Calculated properties

formula & space group & system & method & remark & result & observed \\
\hline
RuTiMn2O6 & R3 & - & r2SCAN & - & net magnetic moment 0.80 μB/atom & - \\
Bi2AgMnNa3 & C2 & - & r2SCAN+rVV10 & - & volume 26.1 Å³/atom & - \\
ScNaSi2O6 pyroxene & - & - & PET-OMAD, quasi-harmonic to first order (on a structure that the potential relaxed and DFT didn't) & - & mean linear thermal expansion at 300 K by a learned potential 6.4 10⁻⁶/K; mean linear thermal expansion from 300 to 1000 K by a learned potential 7.9 10⁻⁶/K; mean Grüneisen parameter at 300 K by a learned potential 0.76 & - \\
rhombohedral double perovskite TaBiBa2O6 & - & - & an optimally tuned hybrid (PBE-based) & - & tuned share of exact exchange at short range 21.9 %; spread of the Wannier function that it's tuned on 1.40 Å² & - \\
Na2TiGeO5 & P4/nmm & - & r2SCAN & - & density 3.61 g/cm³; energy above competing phases -12 meV/atom; cohesive energy 5.21 eV/atom & density 3.56 g/cm³ (single crystal, X-ray density, X-ray diffraction) \\
MoBaO3 & P4/mbm & - & a test of r2SCAN+U's magnetic order (no splitting calculated) & - & mean altermagnetic splitting in HSE06 0.000 eV & - \\
Sr2VWO6 & I4/m & - & r2SCAN+U & - & calculated band gap 0.90 eV & - \\
Ca2MnTe3 & P-3m1 & - & r2SCAN & - & volume 29.9 Å³/atom & - \\
Al2KS2I3 & P-1 & NM calculation & PBE & - & formation energy -1.04 eV/atom & - \\
PbBrF & C2/m & - & HSE06 & - & calculated band gap 4.10 eV & - \\
LiCs2P & Cmcm & - & r2SCAN & - & formation energy -0.48 eV/atom & - \\
In2Si2O7 & C2/m & - & HSE06 & - & calculated band gap 4.75 eV & - \\
ThRa2SbO6 & R-3 & - & r2SCAN & - & net magnetic moment 0.00 μB/atom & - \\
AgTlF2 & C2/c & - & HSE06 & - & calculated least direct gap 2.75 eV & - \\
Li2Hg2S3 & Fmm2 & - & r2SCAN & - & bulk modulus 10 GPa & - \\
Lu3GeB & Pm-3m & - & r2SCAN & - & volume 21.9 Å³/atom & - \\
Tc2SrO6 & P-31m & - & r2SCAN & the magnetic order is undecided & largest atomic moment 1.20 μB; magnetisation 0.00 T; size of the spin polarisation at Fermi level 0.0 %; lead of parallel spins over the best other order -1 meV per magnetic atom & - \\
Bi2AuI & P63/mmc & - & r2SCAN & - & formation energy -0.15 eV/atom & - \\
Heusler TiFe2Sb & - & - & PBE & - & formation energy -0.26 eV/atom & - \\
cubic strontium difluoride & Fm-3m & - & HSE06 & - & formation energy -4.08 eV/atom & formation enthalpy -4.202 eV/atom (298 K) \\
AgBiTe2 (silver bismuth ditelluride) & P63mc & NM calculation & r2SCAN+rVV10 & - & calculated band gap 0.85 eV & AgBiTe2 (rocksalt (B1), Fm-3m): band gap 0.3 eV \\
HgCl & I4/mmm & - & r2SCAN+rVV10 & - & net magnetic moment 0.00 μB/atom & - \\
GaCo4Mn3 & P4/mmm & - & r2SCAN & - & largest atomic moment 3.07 μB; magnetisation 1.54 T; size of the spin polarisation at Fermi level 79 %; lead of parallel spins over the best other order 26 meV per magnetic atom & - \\
LiGeBO4 & I-4 & - & r2SCAN & - & formation energy -2.17 eV/atom & - \\
AlInAu2Th2 & P-4m2 & - & r2SCAN & - & density 10.42 g/cm³; cohesive energy 4.79 eV/atom & - \\
SrMn2Sb2 & P-3m1 & - & r2SCAN & - & formation energy -0.68 eV/atom & - \\
K3V(O2)4 (potassium tetraperoxovanadate(V)) & I-42m & NM calculation & r2SCAN & - & density 2.88 g/cm³; cohesive energy 3.93 eV/atom & - \\
NaLiMn2Cl6 & P21212 & - & a study of an altermagnet's splitting in HSE06 (with r2SCAN's k-mesh correction) & from a coarse k-mesh & mean altermagnetic splitting in HSE06 0.033 eV & - \\
VEuO2N & P4/mmm & - & r2SCAN & - & volume 11.2 Å³/atom & - \\
perovskite strontium ferrate(IV) & - & - & PBE+U & - & density 5.41 g/cm³; states at Fermi level 0.14 per eV per atom & density 5.488 g/cm³ (perovskite, from unit-cell volume) \\
Rb2OsNbO6 & P63mc & - & r2SCAN & - & formation energy -2.03 eV/atom & - \\
SbNS2F6 & C2/m & - & r2SCAN+rVV10 & - & volume 16.0 Å³/atom & - \\